Simulation summary

SnZrSe2Te2 (space group Cm, no. 8), (100) plane strained biaxially by -2.4% by MS1 => D(E) averaged from about 0.2 eV below to about 0.2 eV above EF 0.242 states/eV per atom
Ir6InAl (space group P4/mmm, no. 123) by HSE12s => D(E) averaged from about 0.2 eV below to about 0.2 eV above EF 0.692 states/eV per atom